LDA on r2SCAN+rVV10 geometries gives a polar o-phase (Pca21) Hf0.5Zr0.5O2 (001) film with 6 layers of metal ions and vacuum on both sides (polar axis c, Hf and Zr in alternate planes, 1×2 cell, with 1 × (OH⁻ added on the positive face and H⁺ added on the negative face) per 53 Å² cell) (remark: not checked against measurements) a ΔE_bulk of the parent phase relative to the m-phase (P21/c) of 43.9 meV per cation.
r2SCAN meta-GGA gives a Zn atom (bonded to 5 O; 2.80 Å from the defect) at interstitial H (charge +1; as a hydroxyl; nearest metals Ga at 2.4 Å, Zn at 2.5 Å, Zn at 2.7 Å, Zn at 2.8 Å and Ga at 2.9 Å) in InGaZnO4 in the amorphous state (remark: not checked against measurements; a learned potential made the glass; includes a lasting rearrangement of the glass; without the cell's charged background, about 0.2 eV higher per unit of positive charge; with the core hole its sign may differ) a ΔE_B(Zn 1s, initial state) with respect to the pristine-film Zn average of 0.13 eV and a Zn 1s binding energy shift in the initial-state approximation, relative to the same atom without the defect of 0.05 eV.